Computed values

## Ta₂Se₅ (No. 15)
r2SCAN0 results
remark: doubtful
theoretical minimum direct band gap: 1.165 eV

## GeSe2 (Fdd2), +2.4% biaxial strain in the (100) plane, other dimensions held
PET-OMat-S+D3(BJ) (machine-learned potential) results
energy difference ΔE with respect to the unstrained lattice: 4.144 meV atom⁻¹
average in-plane normal stress (+ tensile, − compressive): 0.877 GPa

## ordered TiCl₁.₅Br₁.₅ (No. 38)
vdW-DF-cx results
remark: doubtful: it includes the strain energy of another functional's geometry
heat of formation: -1.81 eV per atom

## CsNaInBi (No. 160)
PET-OMAD-S (machine-learned potential) results
heat of formation: -0.25 eV per atom

## VCd₃ (No. 221), -1% uniaxial strain along [110]
BEEF-vdW results
remark: not the ground state
density of states within about 0.2 eV of the Fermi energy: 0.808 states/eV per atom
Fermi-surface average of v_F: 4.077 10⁵ m/s
near-E_F spin polarization: 28.69 %
largest on-site spin moment: 2.651 Bohr magnetons
energy difference ΔE with respect to the unstrained lattice: 0.411 meV atom⁻¹
longitudinal stress in uniaxial tension (+) or compression (−): -0.649 GPa

## YGa₂Sb (No. 123)
r2SCAN+SOC results
theoretical E_gap: 0.00 eV

## MnNiV₂O₇ (No. 5), -4.5% uniaxial strain along [001], other dimensions held
HSE06 results
remark: not the ground state; doubtful: it relaxed to a cell whose proportions differ from the given one's by over 8%
net magnetic moment μ: 0.64 μ_B/atom

## C₂N₂Te₃ (No. 62), +1.2% biaxial strain in the (100) plane
rVV10 results
remark: doubtful
hole effective mass (harmonic mean over directions): 1.416 m0

## CsCuBr₂ (No. 129)
HSE12s results
volume per atom: 32.7 Å3/atom

## K₂ZnSe₂ (No. 72)
HSE06 results
heat of formation: -1.17 eV per atom

## Cu₂SiSe₃ (No. 36)
r2SCAN results
a-axis lattice constant: 11.56 Å
lattice parameter b: 6.722 Å
unit-cell edge length c: 6.395 Å
mass per unit volume: 5.239 g cm⁻³
average nearest-neighbour interatomic distance: 2.317 Å
observed: Cu2SiSe3 (β, monoclinic, Cc): density = 5.237 g/cm³ (X-ray density)

## ordered Zn₀.₅Cd₀.₅Te (No. 115)
HSE06 results
theoretical E_gap: 1.76 eV

## AuGaSTe (No. 9)
PBEsol results
hole effective mass (harmonic mean over directions): 0.508 m0

## Ga₂Se₂S (No. 160)
HSE06 results
remark: doubtful: the cells may differ in a second way, such as a distortion that only some of them made, so their differences needn't come from the stated change
theoretical E_gap: 1.89 eV

## C₂₂H₁₄N₂ (No. 14), at 1.5 GPa
HSE06+D3(BJ) results
theoretical E_gap: 2.75 eV

## delafossite PdCoO2 (R-3m), +4.5% shear strain between [1-100] and [0001]
rev-vdW-DF2 results
density of states within about 0.2 eV of the Fermi energy: 0.185 states/eV per atom
Fermi-surface average of v_F: 4.724 10⁵ m/s
energy difference ΔE with respect to the unstrained lattice: 3.792 meV atom⁻¹
σ_shear: 2.659 GPa

## Au₂ZnIn₃ (No. 224)
WC results
density of states within about 0.4 eV of the Fermi energy: 0.351 states/eV per atom

## YPd₅Se (No. 123), +3% uniaxial strain along [001], other dimensions held
v2-sregTM results
remark: doubtful: the k-mesh, or the interpolation on it, may be too coarse
density of states within about 0.2 eV of the Fermi energy: 0.508 states/eV per atom

## full-Heusler MnCo₂Al, +1.6% biaxial strain in the (110) plane, other dimensions held
v2-sregTM results
density of states within about 0.2 eV of the Fermi energy: 0.530 states/eV per atom
Fermi-surface average of v_F: 1.663 10⁵ m/s
near-E_F spin polarization: 79.52 %
largest on-site spin moment: 2.643 Bohr magnetons

## ordered Mg₀.₅Hg₀.₅S₀.₇₅Te₀.₂₅ (No. 47)
HSE06 results
remark: doubtful: it includes the strain energy of another functional's geometry
heat of formation: -0.63 eV per atom

## Pb4HgSTe4 (I4mm)
r2SCAN results
heat of formation: -0.39 eV per atom

## YCo₂Mg₃ (No. 191)
PBEsol results
theoretical E_gap: 0.00 eV

## SbS₂ (No. 12)
rev-vdW-DF2 results
volume per atom: 23.4 Å3/atom

## UNiGa5 (P4/mmm)
PBEsol+SOC results
remark: not the ground state
density of states within about 0.2 eV of the Fermi energy: 1.079 states/eV per atom
largest absolute orbital contribution to an atom's magnetic moment: 0.579 Bohr magnetons

## CsKReBr₆ (No. 216)
PET-OMat-S (machine-learned potential) results
remark: not the ground state
G_Hill: 3.44 GPa
modulus of elasticity (Hill average): 9.07 GPa
elastic constant C11: 12.73 GPa
elastic constant C12: 6.22 GPa
elastic constant C44: 3.57 GPa
Poisson's ratio (Hill): 0.320

## CsCdCl2Br (P4/mmm)
HSE06 results
a-axis lattice constant: 5.299 Å
unit-cell edge length c: 5.559 Å
mass per unit volume: 4.214 g cm⁻³
average nearest-neighbour interatomic distance: 2.895 Å

## BaAgPO₄ (No. 112)
TASK results
lowest photon energy hν with α ≥ 10 μm⁻¹: 7.505 eV
power reflection coefficient at 589 nm: 4.624 %
refractive index at 589 nm: 1.548
extinction coefficient κ (λ = 589 nm): 0.000
refractive index at 193 nm: 1.649
extinction coefficient κ (λ = 193 nm): 0.031

## wolframite-type NiMoO₄, +0.8% uniaxial strain along [010]
r2SCAN results
net magnetic moment μ: 0.33 μ_B/atom

## AgMnS2 (P63/mmc)
PBEsol+DMFT results
max. long-lived d moment (PM state): 2.105 Bohr magnetons
maximum equal-time d-shell moment: 2.556 Bohr magnetons

## In₂AlSe₄ (No. 82)
r2SCAN results
mass per unit volume: 4.632 g cm⁻³
average nearest-neighbour interatomic distance: 2.489 Å

## SnGe₅Se₅Te (No. 156)
TASK results
hole effective mass (harmonic mean over directions): 0.612 m0

## CrRuIrGa (No. 160)
HSE06 results
net magnetic moment μ: 0.00 μ_B/atom